Calculated properties

* Ti2Nb4C3S3 [C2/c]: r2SCAN C44 138 GPa, C55 138 GPa, C66 118 GPa, C15 -0.4 GPa, C25 -1.4 GPa, C35 0.4 GPa